formula	space group	case	theory	remark	result
(0001)-oriented hexagonal La2O3 with a hydroxylated surface carrying 10.0 OH sites per nm²	-	C atom (in C5H7O2; bonded to 3 H and C; one of 2 alike) of reacted acetylacetone (enol) (split into C5H7O2 (on La) and H (on O)), θ = 0.83 nm⁻²	r2SCAN+rVV10	one of several forms of this termination; the surface is metastable, as it has a lower form; other products may be lower	C-H bond distance 1.09 Å; r(C-C) 1.50 Å; height above the topmost non-hydrogen atom of the adsorbate-free surface 2.3 Å
outward diffusion of F at the Ru/Si-terminated CsCl-type RuSi(110) surface	-	F_sub → F_ads at 1.4 atoms nm⁻², minimum-energy sites, subsurface site taken within the first 2.15 Å	RPBE + harmonic transition-state theory on rescaled rev-vdW-DF2 geometries and vibrations	not checked against measurements; the shallow and deep sites lie at nearly one depth; a host atom moved far off its site; metastable, as a structure with a displaced host atom lies lower; rough, as the saddle is mainly a motion of other atoms; the saddle leads to a state with a displaced host atom	base-10 logarithm of the rate constant in s⁻¹ at 200 °C 12.5; base-10 logarithm of the rate constant in s⁻¹ at 300 °C 12.6; base-10 logarithm of the rate constant in s⁻¹ at 400 °C 12.6
Y in place of Hf at the 180° domain wall on (010) in polar orthorhombic (Pca21) HfO2	-	with the tetragonal pattern reversed and the polar layers in register, which is locally Pbca, at -2% biaxial strain across the polar axis, charge -1, defect at (0, 0, 0) of the non-polar parent's cell, one defect per 52 Å² of wall, wall moving with oxygen crossing the cation plane	r2SCAN+rVV10	not checked against measurements; uncorrected for its images' field, which can attract the wall	ΔE‡ of the domain-wall step through the defect, easier direction 0.816 eV; activation energy for the domain wall to step through the defect (harder direction) 0.882 eV; overall activation energy for the domain wall to cross the defect, easier direction 0.848 eV; largest overall uphill energy for the domain wall to get past the defect, harder of the two directions 0.882 eV
AlN	-	substitutional Ni on the Al site, charge -1, spin 1, about Cs symmetry, nucleus: Al with 4 N at 1.86 to 1.90 Å, 3.04 Å from the atom with the most spin	hybrid DFT (HSE06)	the isotropic part lacks core polarization	smallest-magnitude principal component of A(²⁷Al) 2.16 MHz; intermediate-magnitude principal value of the ²⁷Al hyperfine tensor 2.46 MHz; aluminum-27 A-tensor principal value with the largest magnitude 4.36 MHz
homogeneous gas-phase protolytic reaction between W(CH3O)Cl5 and CH3OH producing W(CH3O)2Cl4 and HCl	-	-	PW6B95-D3(BJ)//ωB97X-D3(BJ)	the same calculation in ωB97M-V missed its lab check on transition metals' reaction enthalpies	reaction enthalpy ΔHr (298 K) -55.8 kJ/mol
4H-SiC	-	pair made of substitutional Ga on the Si site and substitutional Ga on the Si site, 4H host, defect of charge 0 at the Si site having 4 C atoms between 1.89 and 1.90 Å away	DFT (r2SCAN)	the ground state's spin is unsure	Bader charge of one C atom 1.3 Å from the defect center -2.08 e; mean Bader charge on 4 C atoms at 2.5 Å from the defect centre -2.51 e; mean Bader charge on 2 Si atoms at 2.7 Å from the defect centre 2.79 e; net Bader charge of one carbon atom located 3.4 Å from the center of the defect, for the lower-valued of 2 kinds of site there -2.45 e; Bader charge of one C atom 3.4 Å from the defect center (higher value of the 2 types at that distance) -2.39 e; mean Bader charge on 2 Si atoms at 3.4 Å from the defect centre 2.78 e
F occupying the oxygen site in amorphous 2:1:2 In-Ga-Zn oxide	-	fourfold-coordinated O site, originally 1.94 Å from Ga, 1.98 and 1.99 Å from two Zn, 2.22 Å from In	DFT (r2SCAN)	a learned potential made the glass; not checked against measurements; one site in one model	Fermi level, counted upwards from the conduction band minimum, at which the ion takes two electrons and parts into a neutral O vacancy and a distant ion (charge +1) 1.12 eV
TiRu	Pm-3m	gallium impurity atoms dissolved, Δμi ≤ 0 and vacancy E_f ≥ 0 as the only bounds on the rich limits, no limits from other compounds	DFT (r2SCAN)	this method missed its lab check; this route is in doubt	Ru-rich equilibrium activation enthalpy of diffusion via V_Ru, with its most stable site as the zero of energy 9.62 eV; activation energy for Ti-vacancy-mediated diffusion at equilibrium under Ru-rich conditions, referenced to the most stable site 4.98 eV; activation energy for Ru-vacancy-mediated diffusion at equilibrium under Ti-rich conditions, referenced to the most stable site 5.38 eV; Ti-rich equilibrium activation enthalpy of diffusion via V_Ti, with its most stable site as the zero of energy 7.53 eV
wurtzite GaN with 8.33% Ca and 8.33% Si on the cation sublattice	-	(0001) film, biaxial strain ε = 0%, one quasi-random cation arrangement in a Ga40Ca4Si4N48 cell	DFT-LDA	not checked against measurements	square of the thickness-mode electromechanical coupling factor kt 2.0 %
aqueous reaction between the HF2⁻ anion and SiH(OH)2-H that breaks the Si–H bond	-	extra explicit waters: 3, etchant: 1 M, mechanism: associative	PBE0-D3(BJ)/SMD//B3LYP-D4	this method missed its lab check	ΔGRC relative to isolated reactants (T = 25 °C) 4.4 kJ/mol; Gibbs free energy of the first transition state (Si-F bond formation) relative to the separated reactants at 25 °C 42.1 kJ/mol; free energy ΔG of the reaction intermediate referenced to infinitely separated reactants (adduct, 25 °C) 24.6 kJ/mol; G(TS2) − G(separated reactants) for the Si–H bond-breaking and H-transfer step at 25 °C 49.6 kJ/mol; ΔGPC relative to isolated reactants (T = 25 °C) -81.8 kJ/mol
intermediate in the gas-phase ligand-exchange reaction CoCl2 + Zn(C2H5)2 → Co(C2H5)Cl + Zn(C2H5)Cl	-	quartet, with both the old and the new bonds	ωB97X-D3(BJ)	-	S − S(separated reactants) at 298 K and 1 bar -151.0 J/(mol K); r(Co–Zn) for the extra bond linking the two reactants 2.61 Å; Mayer bond order of the additional Co–Zn bond between the two reactants 0.17; Σq_Hirshfeld (atoms of reactant 1) -0.17 e; fragment spin population of reactant 1 2.86
hafnon (HfSiO4)	-	pair made of substitutional Al on the Si site and substitutional Ti on the Hf site, q = -1	DFT (r2SCAN)	such values missed their lab check, which had only other elements	initial-state Hf 4f core-level binding energy shift relative to the pristine crystal for an atom 2.7 Å from the defect center -0.44 eV; initial-state Hf 4f core-level binding energy shift relative to the pristine crystal for an atom 4.1 Å from the defect center -0.49 eV; Hf 4f ΔBE (initial state, defective minus perfect crystal, 2-atom average at 4.3 Å from the defect center) -0.47 eV
In-Ga-Zn oxide (amorphous, 2:3:1 metal atomic ratio)	-	Ga atom (bonded to 4 O; 3.60 Å from the defect) at an O vacancy (charge 0; the missing O was bonded to 3 In; nearest metals In at 1.4 Å, In at 2.1 Å, In at 2.2 Å, Ga at 3.1 Å and Zn at 3.3 Å)	DFT (r2SCAN)	not checked against measurements; a learned potential made the glass; with the core hole its sign may differ	Ga 1s binding energy shift in the initial-state approximation, relative to the Ga mean in the pristine film -0.02 eV; Ga 1s BE shift (initial state only, same atom, defective minus pristine) 0.03 eV
Ge-Si bond breaking by HF2⁻(aq) in SiGe modeled as a GeH2(SiH3)-SiH3 cluster	-	no extra explicit waters, [etchant] = 1 mol/L, direct path with no adduct formed	ωB97M-V/SMD//B3LYP-D4	this method missed its lab check; with so few waters the separated reactants lie too high, so the etchant seems too reactive	ΔGRC relative to isolated reactants (T = 25 °C) 24.2 kJ/mol; Gibbs energy of the transition state relative to the separated reactants (2 Ge-F bonds form, Ge-Si breaks and H transfer, 25 °C) 139.0 kJ/mol; ΔGPC relative to isolated reactants (T = 25 °C) 14.8 kJ/mol
hexafluoroacetylacetone (enol) adsorbed on Si(111), with one CH3 on each top Si atom	-	molecular adsorption, coverage 0.87 nm⁻²	ωB97M-V//r2SCAN+rVV10	not checked against measurements	Ead (negative values indicate attraction to the surface) -0.52 eV
GaAs(110), with one OH on each top Ga and one H on each top As	-	Al atom (in C2H6Al; bonded to 2 C, and to 2 O of the surface) of the adsorbed product of the step O-H* + AlMe3 → O-AlMe2* + CH4, coverage 0.74 per nm²	PBEsol ΔSCF on r2SCAN+rVV10 geometries	its lab check passed, but had no case like this; the surface is metastable, as it has a lower form; its calibration, in a metal, may not carry over; the product may have lower forms	EB(Al 2p3/2) (adsorbate-free surface E_vac = 0, calibrated to one experimental line) 77.05 eV
unsupported w-GaN(10-10) film (P6_3mc, 6 cation layers)	-	1 Y_Ga in a bare 2×1 cell of 33 Å², dopants in the first cation layer	LDA on r2SCAN+rVV10 geometries	not checked against measurements	solution energy (taking up rock-salt YN and giving off wurtzite GaN) 0.327 eV per Y; Δ(E_vac,near − E_vac,far) on doping (faces near to and far from the dopants) -2.17 eV
Ge(111), with one H on each top Ge atom	-	etch step (*Ge)GeH(OH)2 → *GeH + Ge(OH)2(g) (Ge(OH)2 leaving), 1.25 nm² cell	r2SCAN+rVV10	-	interatomic distance between the newly bonded Ge and H atoms in the product 1.54 Å
α-cristobalite SiO2(101) slab with a surface F density of 4.9 atoms/nm²	-	Zr atom (in C6H18N3Zr; bonded to 3 N, and to F and O of the surface) of reacted Zr(NMe2)4 (split into C6H18FN3Zr (with F from the slab, on O and Si) and C2H6N (on Si)), θ = 0.61 nm⁻²	r2SCAN ΔSCF on r2SCAN+rVV10 geometries	its lab check passed, but had no case like this; its calibration, in a metal, may not carry over; other products may be lower; less sure for a transition metal in a compound	EB(Zr 3d5/2) (adsorbate-free surface E_vac = 0, calibrated to one experimental line) 187.51 eV
unpassivated InAs(110) surface	-	reaction H2 → H* + H* (dissociative adsorption), in-plane supercell area 1.57 nm²	ωB97M-V//r2SCAN+rVV10	r2SCAN+rVV10 missed its lab check on barriers	ΔE‡ (from the adsorbed state) 1.73 eV; ΔETS with reactants at infinite separation as reference 1.62 eV; activation energy of the reverse reaction 1.28 eV; overall barrier height, largest energy difference between any state and a later, higher one 1.73 eV
interstitial hydrogen in amorphous SnO2	-	simulation cell of 156 atoms, sample ID 4	DD-PBE0	a learned potential made the glass; not checked against measurements	+1/-1 charge-state transition level measured downward from the CBM (each charge at its preferred site, non-hydride configurations excluded at -1) -0.86 eV; trap depth below EC of the (+1/-1) level, with the energetically preferred site taken for each charge -0.23 eV
Cr adatom on freestanding h-BN (monolayer) with a four-atom pore, made by removing one N and its three neighbours, with each of the 6 rim atoms capped by a single H	-	at the saddle point for penetration through the sheet	r2SCAN+rVV10	-	shortest Cr–H interatomic distance 2.21 Å
bixbyite In2O3	-	substitutional Ag on the In site, charge +1, spin 1/2, on the In site with 6 O at a mean 2.18 Å, about Ci symmetry, nucleus: In with 6 O at 2.12 to 2.26 Å, 3.34 Å from the atom with the most spin, mean of 2 alike	hybrid DFT (HSE06)	the isotropic part lacks core polarization	¹¹⁵In hyperfine A-tensor eigenvalue with the smallest absolute value -14.0 MHz; intermediate-magnitude principal value of the ¹¹⁵In hyperfine tensor -14.2 MHz; A(¹¹⁵In) principal value (largest in magnitude) -14.3 MHz
pristine rutile TiO2(110)	-	Cl atom (in Cl3Ti; bonded to Ti, and to Ti of the surface; one of 2 alike) of the adsorbed product of the step TiCl4 → TiCl3* + Cl*, θ = 0.87 nm⁻²	PBEsol ΔSCF on r2SCAN+rVV10 geometries	not checked against measurements; the product may have lower forms	Cl 2p3/2 XPS chemical shift referenced to the Cl atom bonded to Ti in the free TiCl4 molecule -1.99 eV
AlH2(iPr-amd) adsorbed on Al/Cu-terminated η2-CuAl(001) (axes b < c < a)	-	iPr-amd: N,N'-diisopropylacetamidinate	detailed balance with unit sticking on rev-vdW-DF2	this method missed its lab check on binding energies	log10 of the desorption rate constant in s⁻¹ at 200 °C -2.5; log10 of the desorption rate constant in s⁻¹ at 300 °C 1.4; log10 of the desorption rate constant in s⁻¹ at 400 °C 4.1
AlRh	Pm-3m	nickel atoms randomly occupying rhodium lattice sites, defect-to-lattice-site ratio 2.8:100, corresponding to 6% of the rhodium positions	DFT (PBEsol)	-	root-mean-square displacement of atoms from their ideal lattice positions 0.02 Å; largest eigenvalue of the strain tensor relative to the volume-matched perfect crystal, in any cell, accurate to within 2 points 0.2 %
In-Ga-Zn oxide (amorphous, 4:1:1 metal atomic ratio)	-	O atom (bonded to 2 In and 1 Zn; 3.20 Å from the defect) at interstitial H (charge +1; as a hydroxyl; nearest metals In at 2.7 Å, Zn at 2.7 Å, Zn at 2.8 Å, In at 2.8 Å and In at 2.9 Å)	LAK on r2SCAN geometries	such values missed their lab check; a learned potential made the glass	¹⁷O C_Q 4.07 MHz
the reaction CH3N(CH2)CH3* → CH3N(CH)CH3* + H* on Al/Cu-terminated θ-CuAl2(101)	-	-	optB88-vdW//rev-vdW-DF2	not checked against measurements	reaction energy E_rxn, non-interacting separate adsorbates 0.55 eV
WSi2	I4/mmm	hydrogen trapped by the silicon vacancy, H coordinated by 1 W and 4 Si	RPBE on rescaled r2SCAN geometries	not checked against measurements	interstitial H–vacancy binding energy without zero-point correction (positive = attractive) 1.59 eV; trapping energy of interstitial hydrogen at the vacancy (positive if trapping is favourable, including r2SCAN zero-point energy) 1.65 eV
amorphous In-Ga-Zn oxide (In:Ga:Zn = 1:1:2)	-	Zn atom (bonded to 4 O; 3.91 Å from the defect) at an O vacancy (charge 0; the missing O was bonded to 1 In and 2 Zn; nearest metals Zn at 1.9 Å, Zn at 2.0 Å, Ga at 2.7 Å, In at 2.7 Å and Zn at 3.5 Å)	HSE06 on r2SCAN geometries	such values missed their lab check; a learned potential made the glass	⁶⁷Zn quadrupole coupling C_Q (eQV_zz/h) 32.8 MHz
HfZrO4	Pc	Al on Hf's site next to interstitial H, polar orthorhombic phase, Hf and Zr in alternate (001) planes, charge +1, spin 1/2, about C1 symmetry, nucleus: Al with 6 O at 1.86 to 2.14 Å and 1 H at 2.13 Å, part of the defect, 2.14 Å from the atom with the most spin	hybrid DFT (HSE06)	a lower, rearranged state exists; the isotropic part lacks core polarization	smallest-magnitude principal component of A(²⁷Al) -11.1 MHz; intermediate-magnitude principal value of the ²⁷Al hyperfine tensor -13.9 MHz; aluminum-27 A-tensor principal value with the largest magnitude -14.1 MHz
Ti on the Si site at the (114)[1-10] symmetric tilt grain boundary in C11b MoSi2	-	substituted for the most compressed Si atom, one solute atom per 0.81 nm² of grain boundary	DFT (r2SCAN)	not checked against measurements	ΔE_seg from a substitutional site in bulk MoSi2 (negative = attractive) -0.52 eV